DFT results

Calculations on C1 N3 Ru2 Ta2 in Pmm2, #25 with AM05 (remark: doubtful: it includes the strain energy of another functional's geometry) yield a ΔEf of -0.45 eV/atom.

With hybrid DFT (HSE06), we obtain for CdGaSbS in R3m (-2.4% biaxial strain in the (11-20) plane) a calculated bandgap of 0.89 eV.

Calculations on Cd2 Hg1 S1 Te2 in Cm, #8 with DFT (PBEsol) (remark: doubtful: the gap is so narrow that the bands may be crossed or inverted) yield a calculated bandgap of 0.04 eV.

Calculations on ZrAuAg in I4mm with mBEEF yield a ΔEf of -0.44 eV/atom.